DFT results

Within BEEF-vdW on rescaled rev-vdW-DF2 geometries, Pd(111) covered with a layer of atomic O (O coverage of 5.0 atoms/nm²) (remark: the same calculation in rev-vdW-DF2 missed its lab check on pure metals) is found to have a mean adsorption energy per adsorbed O atom with respect to gaseous H$_2$O minus H$_2$, negative = exothermic of 1.26 eV.